Computed values

Formula & System & Method & Remark & Zinc-67 quadrupolar coupling C_Q [MHz] \\
\hline
amorphous InGaZnO4 (cooled at 270 K/ps) & Zn atom (bonded to 4 O; 3.25 Å from the defect) at interstitial H (charge +1; as a hydroxyl; nearest metals Zn at 2.3 Å, In at 2.6 Å, Ga at 2.6 Å, Zn at 2.7 Å and In at 3.0 Å) & HSE06 on r²SCAN geometries & such values missed their lab check; a learned potential made the glass; the sign means little, as η is near 1 & -19.1 \\